## non-crystalline In-Zn oxide of metal composition In:Zn = 1:5, O atom (bonded to 4 Zn; 3.81 Å from the defect) at interstitial H (charge +1; as a hydroxyl; nearest metals Zn at 2.4 Å, Zn at 2.5 Å, Zn at 2.5 Å, Zn at 2.6 Å and In at 2.7 Å)
r²SCAN results
remark: not checked against measurements; a learned potential made the glass; without the cell's charged background, about 0.2 eV higher per unit of positive charge; with the core hole its sign may differ
initial-state O 1s core-level binding energy shift relative to the O average in the defect-free film: 0.09 eV
O 1s BE shift (initial state only, same atom, defective minus pristine): -0.05 eV